Q: What does revPBE give for NiCo3Si8 in Pmmm (remark: doubtful: it includes the strain energy of another functional's geometry)?
A: The formation energy per atom is -0.4 eV atom⁻¹.

Task: estimate the DFT-LDA result for CdZnV2O7 in C2.
Answer: volume 12 Å^3/atom

Task: estimate the DFT (PBEsol) result for MnMg3O4 in C2/m ([001] axis strained uniaxially by -0.75%).
Answer: calculated E_g 1.5 eV

Task: estimate the MACE-MPA-0+D3(BJ) (machine-learned potential) result for MgSc2SiO6 in P-6m2.
Answer: polycrystalline shear modulus in the Voigt-Reuss-Hill approximation 47.74 GPa, E_VRH 131.2 GPa, C11 218.7 GPa, C12 189.0 GPa, C13 122.2 GPa and C33 267.0 GPa

Q: What does DFT (PBEsol) give for Ni6FeMn in P4/mmm?
A: The a is 4.946 Å, the unit-cell parameter c is 3.506 Å, the density is 8.965 g/cm^3 and the nearest-neighbor distance averaged over all atoms is 2.460 Å.

Task: estimate the DFT (PBE) result for FeKSe2 in C2/c (-3% (001) biaxial strain) (remark: not the ground state).
Answer: a 7.117 Å, b 11.34 Å, unit-cell parameter c 5.671 Å, density 3.967 g/cm^3, nearest-neighbor distance averaged over all atoms 2.597 Å and minimum distance from K to its nearest neighbors 3.403 Å

Task: estimate the AM05 result for PtSnS4 in P-3m1.
Answer: hole conductivity effective mass (directional harmonic mean) 1.394 m_0

Q: What does DFT-LDA give for ordered HgS0.5Se0.5 in Cm ((001) biaxial strain, ε_∥ = +2.4%, ε_⊥ = 0)?
A: The calculated E_g is 0.0 eV.

Q: What does DFT-LDA give for TaCrO2S2 in Cmmm?
A: The D(E) averaged from about 0.2 eV below to about 0.2 eV above E_F is 0.403 states/eV per atom, the spin polarization near the Fermi level is 54.44 % and the largest local spin magnetic moment μ_spin is 2.598 Bohr magnetons.

Task: estimate the HSE06 hybrid DFT result for BiCs in P21/c (applied [001]–[010] shear of +6.75%).
Answer: calculated E_g 0.7 eV

Task: estimate the MACE-MPA-0 (machine-learned potential) result for Nb3Ti2N5 in R-3m ((11-20) biaxial strain, ε_∥ = +1%, ε_⊥ = 0).
Answer: ΔE vs. the undeformed cell 4.066 meV atom⁻¹ and avg. in-plane stress (+ = tension) 6.122 GPa

Task: estimate the DFT (PBE) result for IrNiGe2 in Pmn21 (+1% biaxial strain in the (001) plane).
Answer: a 3.669 Å, b 5.442 Å, unit-cell parameter c 6.071 Å, density 10.86 g/cm^3, nearest-neighbor distance averaged over all atoms 2.434 Å and minimum distance from Ir to its nearest neighbors 2.435 Å

Task: estimate the rev-vdW-DF2 result for ReSTe in P-3m1.
Answer: D(E) averaged from about 0.2 eV below to about 0.2 eV above E_F 0.727 states/eV per atom

Task: estimate the rigid-ion Morse (force field) result for SnGeO4 in P-421m.
Answer: volume 11 Å^3/atom

Q: What does GLLB-SC give for Ge4SSe3 in Pm?
A: The hole conductivity effective mass (directional harmonic mean) is 0.641 m_0.

Q: What does MACE-MPA-0 (machine-learned potential) give for In2SbAs in P-4m2?
A: The lowest zone-center optical phonon frequency (negative if imaginary) is 40.17 cm-1.